First-principles data

Calculations on the neutral V(Cd) defect in Pb2ZnCdCs4 [C2/m, monoclinic] (32-atom cell, from the pure elements) with MACE-MPA-0+D3(BJ) (machine-learned potential) yield a formation energy of 0.50 eV.

Calculations on a neutral Ga interstitial in InGa3P3Sb [Pmm2] (32-atom cell, from the pure elements) with optB86b-vdW (remark: doubtful: it includes the strain energy of another functional's geometry) yield a formation energy of 2.52 eV.

With optB88-vdW, we obtain for the neutral Ca(Rb) defect in rubidium calcium chloride [R3c, rhombohedral] (40-atom cell, from the pure elements) (remark: doubtful: it includes the strain energy of another functional's geometry) a formation energy of 1.86 eV.

With SevenNet-0 (machine-learned potential), we obtain for the neutral V(O) defect (2-fold site) in zinc metasilicate [R32, rhombohedral] (40-atom cell, from the pure elements) a formation energy of 5.19 eV.

Calculations on the neutral Ag(La) defect in AgRh4La2As3 [P-4m2, tetragonal] (30-atom cell, from the pure elements) with PBEsol (remark: doubtful: it relaxed to a cell whose proportions differ from the given one's by over 8%) yield a formation energy of 3.00 eV.

With r2SCAN+rVV10+SOC, we obtain for the neutral V(Pd) defect (site 5 of 7) in BiPd14Pt [Amm2, orthorhombic] (32-atom cell, from the pure elements) (remark: doubtful: it includes the strain energy of another functional's geometry) a formation energy of 1.59 eV.

With HSE06, we obtain for a neutral S interstitial in Tl2Au4S3 [Pmmn] (36-atom cell, from the pure elements) a formation energy of 0.84 eV.

With PBEsol, we obtain for the neutral Ir(Ta) defect (site 2 of 4) in Ir2VTaGe2 [Pm, monoclinic] (48-atom cell, from the pure elements) a formation energy of 2.53 eV.

With r2SCAN+SOC, we obtain for the neutral V(Zr) defect in ZrTl2Se3 [P2_1/m, monoclinic] (24-atom cell, from the pure elements) (remark: doubtful: it includes the strain energy of another functional's geometry) a formation energy of 6.85 eV.

With MACE-MPA-0 (machine-learned potential), we obtain for the neutral Hf(Ti) defect in In3Ti2Hf3 [P6_3/mcm, hexagonal] (32-atom cell, from the pure elements) a formation energy of 0.20 eV.

Calculations on the neutral V(Lu) defect (site 1 of 2) in lutetium(III) telluride [Fddd, orthorhombic] (40-atom cell, Te-rich) with PET-OMat-S+D3(BJ) (machine-learned potential) yield a formation energy of 2.13 eV.

Calculations on the neutral V(Hf) defect in Bi2MnHf3Sc3 [P-62m, hexagonal] (27-atom cell, from the pure elements) with r2SCAN (remark: doubtful: it includes the strain energy of another functional's geometry) yield a formation energy of 1.88 eV.

With r2SCAN, we obtain for the neutral V(Ge) defect in IrCuGeS4 [Imma, orthorhombic] (28-atom cell, from the pure elements) a formation energy of 3.52 eV.

Calculations on the neutral V(Ga) defect (site 2 of 3) in Ga3As2Sb [P-4m2, tetragonal] (24-atom cell, from the pure elements) with r2SCAN yield a formation energy of 2.75 eV.

Calculations on the neutral V(Ba) defect (8-fold site) in AlBa2Te4 [P2_1/m, monoclinic] (28-atom cell, from the pure elements) with MS2 (remark: doubtful: it includes the strain energy of another functional's geometry) yield a formation energy of 5.65 eV.

Calculations on a neutral Mo vacancy (site 1 of 2) in Ta3Nb2Mo2P7 [P3m1] (42-atom cell, from the pure elements) with HSE06 (remark: doubtful: it includes the strain energy of another functional's geometry) yield a formation energy of 3.48 eV.

With LDA, we obtain for the neutral V(In) defect in InCuNi4 [F-43m, cubic] (24-atom cell, from the pure elements) (remark: not the ground state; doubtful: it includes the strain energy of another functional's geometry) a formation energy of 3.38 eV.

Calculations on the neutral V(La) defect (site 2 of 2) in La2CaSe4 [P2/m, monoclinic] (28-atom cell, from the pure elements) with PBEsol+D3(BJ) (remark: doubtful: it includes the strain energy of another functional's geometry) yield a formation energy of 8.48 eV.

Calculations on the neutral Al(i) defect in AlIn3PAs3 [Pm, monoclinic] (32-atom cell, from the pure elements) with HSE06 (remark: doubtful: it includes the strain energy of another functional's geometry) yield a formation energy of 3.42 eV.

With PBEsol, we obtain for a neutral Sn vacancy in Ba3Au9Sn2 [C2/m] (28-atom cell, from the pure elements) a formation energy of 1.33 eV.

Calculations on the neutral Fe(Rh) defect in PtRhFe4 [F-43m, cubic] (24-atom cell, from the pure elements) with HSE06 (remark: doubtful: it includes the strain energy of another functional's geometry) yield a formation energy of 0.67 eV.

Calculations on the neutral Sc(Y) defect in ScYGe2 [Pmc2_1, orthorhombic] (32-atom cell, from the pure elements) with r2SCAN yield a formation energy of 0.17 eV.

Calculations on a neutral Po vacancy in Ba2PoMnO6 [Fm-3m] (40-atom cell, from the pure elements) with TM (remark: not the ground state; doubtful: it includes the strain energy of another functional's geometry) yield a formation energy of 5.69 eV.

With HSE06, we obtain for the neutral N(i) defect in ZnSc2Mg [P4mm, tetragonal] (32-atom cell, from the pure elements) (remark: doubtful: it includes the strain energy of another functional's geometry) a formation energy of -3.40 eV.

Calculations on the neutral Ta(Mo) defect in MoTa2N3 [P-62m, hexagonal] (36-atom cell, from the pure elements) with SCAN+rVV10 (remark: doubtful: it includes the strain energy of another functional's geometry) yield a formation energy of -2.21 eV.

Calculations on the neutral Ca(i) defect in Fe4CaSb12 [Im-3, cubic] (34-atom cell, from the pure elements) with PBEsol yield a formation energy of -0.20 eV.

With rev-vdW-DF2, we obtain for a neutral Sb vacancy (site 5 of 6) in a sheet of Sb6S4Te5 (30-atom cell, from the pure elements) (remark: doubtful: it includes the strain energy of another functional's geometry) a formation energy of 1.56 eV.

Calculations on the neutral Ag(Bi) defect in Sr2Ag2PBi [P3m1, trigonal] (24-atom cell, from the pure elements) with HSE06 (remark: doubtful: it includes the strain energy of another functional's geometry) yield a formation energy of 1.97 eV.

Calculations on the neutral V(Hf) defect in AlTi2HfN [Cmcm, orthorhombic] (30-atom cell, from the pure elements) with HSE06 (remark: doubtful: it includes the strain energy of another functional's geometry) yield a formation energy of 3.97 eV.

Calculations on the neutral V(Ge) defect (next to 1 C) in Ge4Si3C3 [Cm, monoclinic] (30-atom cell, from the pure elements) with HSE06 (remark: doubtful: it includes the strain energy of another functional's geometry) yield a formation energy of 0.69 eV.

Calculations on a neutral C interstitial in TiCuAl6 [Cmmm] (32-atom cell, from the pure elements) with HSE06 (remark: doubtful: it includes the strain energy of another functional's geometry) yield a formation energy of 2.06 eV.

With r2SCAN+rVV10, we obtain for the neutral Sn(Ga) defect in Sn2GaFe3 [P6/mmm, hexagonal] (36-atom cell, from the pure elements) (remark: doubtful: it includes the strain energy of another functional's geometry) a formation energy of 0.36 eV.